When cleavage along a (0001) plane doped with Mo at Co sites in Co [P63/mmc] (1 Mo per 4 primitive in-plane unit cells (planar density 4.78 × 10¹⁴ cm⁻²), electrically neutral cell, fracture plane between layers initially 1.98 Å apart) is calculated with RPBE on rescaled PBEsol geometries (remark: not checked against measurements), the change in the work of rigid separation from the pure host value, per molybdenum atom is 0.16 eV, the ideal cleavage strength (rigid separation, estimated at the opening where the PBEsol stress peaks) is 29.4 GPa and the relative change in peak traction with respect to the pure crystal, estimated at the PBEsol peak opening is 1.5 %.